PBEsol ΔSCF on r2SCAN geometries gives P_{Ga} in zinc blende GaAs (charge 0, atom: As with 3 Ga at 2.42 Å, 2.2 Å from the defect) (remark: such values missed their lab check; metastable, as the same atoms form a lower defect; one k-point can split like atoms by about 0.3 eV) an As 3d XPS chemical shift relative to the defect-free host of -0.64 eV.

PBEsol ΔSCF on r2SCAN geometries predicts that As_{O} in wurtzite ZnO (charge -1, atom: As with 4 Zn at 2.28 to 2.29 Å, part of the defect) (remark: such values missed their lab check) has an As 3d BE shift referenced to the arsenic-on-zinc defect with charge +3 of -6.91 eV.

PBEsol ΔSCF on r2SCAN geometries gives C_{As} in zinc blende AlAs (charge -1, atom: As with 4 Al at 2.45 to 2.53 Å, 3.9 Å from the defect) (remark: such values missed their lab check) an As 3d XPS chemical shift relative to the defect-free host of -0.34 eV.

HSE06 ΔSCF on r2SCAN geometries predicts that a nearest-neighbor H_{i}–H_{i} pair in cubic BAs (charge 0, atom: As with 1 H at 1.50 Å and 3 B at 2.04 Å, 1.5 Å from the defect) (remark: such values missed their lab check) has an As 3d XPS chemical shift relative to the defect-free host of 0.04 eV.

PBEsol ΔSCF on r2SCAN geometries gives a nearest-neighbor As_{N}–V_{N} pair in wurtzite GaN (P6_3mc, no. 186) (charge +1, atom: As with 4 Ga at 2.26 to 2.29 Å, part of the defect) (remark: such values missed their lab check) an As 3d BE shift referenced to the arsenic-on-gallium defect with charge +2 of -4.29 eV.

r2SCAN ΔSCF gives As on O's site in monoclinic HfO2 (P21/c) (charge -1, on the O site with 3 Hf at 2.04 to 2.14 Å, atom: As with 5 Hf at 2.43 to 3.07 Å and 8 O at 2.73 to 3.07 Å, part of the defect) (remark: such values missed their lab check) an As 3d BE shift referenced to the arsenic-on-hafnium defect with charge +1 of -6.65 eV, an initial-state As 3d binding-energy shift with respect to the As_Hf defect with charge +1 of -6.51 eV and a core-hole screening contribution to the As 3d binding-energy shift with respect to substitutional As_Hf with charge +1 of -0.14 eV.

HSE06 ΔSCF on r2SCAN geometries gives As on Si's site next to B on Si's site in diamond cubic Si (Fd-3m) (charge 0, atom: As with 1 B at 2.19 Å and 3 Si at 2.44 Å, part of the defect) (remark: such values missed their lab check; one k-point can split like atoms by about 0.3 eV) an As 3d BE shift referenced to the arsenic-on-silicon defect with charge +1 of -0.38 eV.

PBEsol ΔSCF on r2SCAN geometries predicts that As on Si's site next to C on Si's site in α-quartz SiO2 (P3221) (charge +1, atom: As with 4 O at 1.62 to 1.72 Å, part of the defect) (remark: such values missed their lab check) has an As 3d BE shift referenced to the arsenic-on-silicon defect with charge +1 of -1.46 eV.

HSE06 ΔSCF on r2SCAN geometries gives a nearest-neighbor As_{Si}–N_{i} pair in 4H-SiC (4H polytype, charge 0, on the Si site with 4 C at 1.89 to 1.90 Å, atom: As with 4 C at 1.88 to 1.93 Å, part of the defect) (remark: such values missed their lab check) an As 3d BE shift referenced to the arsenic-on-silicon defect with charge +1 of -0.79 eV.

r2SCAN ΔSCF gives As_{Ga} in CuAu-I ordered InGaAs2 (In and Ga in alternate (001) planes (the real alloy is mostly random), charge 0, atom: As with 4 As at 2.58 to 2.63 Å, part of the defect) (remark: such values missed their lab check; one k-point can split like atoms by about 0.3 eV) an As 3d XPS chemical shift relative to the defect-free host of 1.10 eV, an initial-state contribution to the As 3d core-level shift relative to the perfect crystal of 1.20 eV and a final-state contribution to the As 3d core-level shift relative to the perfect crystal of -0.10 eV.

HSE06 ΔSCF gives an As atom (bonded to 2 Ga at 2.48 to 2.50 Å and 2 In at 2.62 to 2.63 Å; 9.7 Å into the In0.5Ga0.5As from the interface) in a stack of overlayer of Al2O3 on (001)-oriented In0.5Ga0.5As terminated by arsenic atoms (remark: atoms' shifts narrowly missed their lab check; one small model of the interface; the alloy is an ordered stand-in) a ΔEB(As 3d) referenced to the average line position inside the In0.5Ga0.5As of 0.00 eV.

HSE06 ΔSCF on r2SCAN geometries gives a nearest-neighbor As_{Ge}–H_{i} pair in diamond-cubic Ge (at the measured lattice, charge 0, atom: As with 4 Ge at 2.47 to 3.05 Å, part of the defect) (remark: such values missed their lab check; one k-point can split like atoms by about 0.3 eV) an As 3d BE shift referenced to the arsenic-on-germanium defect with charge +1 of -0.88 eV.

HSE06 ΔSCF predicts that an As atom (bonded to 2 Ga at 2.49 to 2.54 Å and 1 As at 2.53 Å; 0.8 Å into the GaAs from the interface) in a stack of overlayer of Al2O3 on (001)-oriented GaAs terminated by arsenic atoms (remark: atoms' shifts narrowly missed their lab check; one small model of the interface) has a ΔEB(As 3d) referenced to the average line position inside the GaAs of 0.22 eV.

r2SCAN ΔSCF on HSE06 geometries gives an As atom (bonded to 4 Ga at 2.38 to 2.44 Å; 2.2 Å into the GaAs from the interface) in a stack of overlayer of HfO2 on (001)-oriented GaAs terminated by gallium atoms (remark: atoms' shifts narrowly missed their lab check; one small model of the interface) a ΔEB(As 3d) referenced to the average line position inside the GaAs of -0.22 eV.

r2SCAN ΔSCF predicts that As_{Al} in alpha-Al2O3 (R-3c, no. 167) (charge 0, atom: As with 6 O at 2.03 to 2.14 Å, part of the defect) (remark: such values missed their lab check) has an As 3d BE shift referenced to the arsenic-on-aluminum defect with charge +2 of -2.76 eV, an initial-state As 3d binding-energy shift with respect to the As_Al defect with charge +2 of -3.22 eV and a core-hole screening contribution to the As 3d binding-energy shift with respect to substitutional As_Al with charge +2 of 0.46 eV.